Simulation summary

cubic CdS (F4̄3m) by r2SCAN -> Bader charge of Cd (on the site beside 4 S) 0.92 e, Bader charge of S (on the site beside 4 Cd) -0.92 e